First-principles data

compound & system & method & remark & result \\
\hline
gaseous BH3(NH3) & name: amminetrihydridoboron & binary-encounter-Bethe (BEB) theory on G0W0 levels//ωB97X-D3(BJ) & not checked against measurements & total electron-impact ionization cross section at 12 eV 0.316 Å²; total electron-impact ionization cross section at 15 eV 1.27 Å²; total electron-impact ionization cross section at 20 eV 2.74 Å²; total electron-impact ionization cross section at 30 eV 4.93 Å²; total electron-impact ionization cross section at 50 eV 6.53 Å²; total electron-impact ionization cross section at 70 eV 6.77 Å² \\
amorphous indium-gallium oxide (1:2 In:Ga) & O atom (bonded to 2 In and 2 Ga; 2.80 Å from the defect) at an O vacancy (charge +2; the missing O was bonded to 2 In and 1 Ga; nearest metals In at 2.1 Å, Ga at 2.2 Å, In at 2.5 Å, In at 2.9 Å and In at 3.1 Å) & DFT-r2SCAN & such values missed their lab check; a learned potential made the glass; includes a lasting rearrangement of the glass & quadrupole coupling C_Q of ¹⁷O 3.25 MHz; field-gradient asymmetry η 0.40 \\